Simulation summary

Bi in solid solution in WN (Pm-3m) (element-rich limits at μ_i = μ_i(pure element) or where a vacancy formation energy reaches zero, other compounds neglected) was studied in DFT-r2SCAN (remark: not checked against measurements; this route is in doubt), where its equilibrium activation energy for diffusion by the interstitial mechanism, relative to its most stable site (W-rich limit) equals 4.93 eV and its equilibrium activation energy for diffusion by the interstitial mechanism, relative to its most stable site (N-rich limit) equals 5.88 eV.
Within rev-vdW-DF2, the reaction cyclo[CH(SiH)CHCHCHCH]* → (Cp)* + SiH* on Si-terminated Mo5Si3(110) (remark: not checked against measurements) is found to have a reaction energy for separately adsorbed reactants and products of 0.27 eV.